Computed values

Task: estimate the r²SCAN ΔSCF result for a Ga atom (with a share of the trapped electrons; neighbours O at 1.90, 1.90, 2.23 and 2.30 Å; nearest metal Ga at 2.62 Å; 1.48 Å from the defect) at an O vacancy (charge 0; the missing O was bonded to 2 Ga and 1 Zn; nearest metals Ga at 1.5 Å, Ga at 1.5 Å, Zn at 2.3 Å, Ga at 2.9 Å and Ga at 3.3 Å) in non-crystalline Ga-Zn oxide of metal composition Ga:Zn = 2:1 (remark: not checked against measurements; a learned potential made the glass).
Answer: Ga 2p core-level shift (CLS) from the mean Ga binding energy in the pristine film 0.09 eV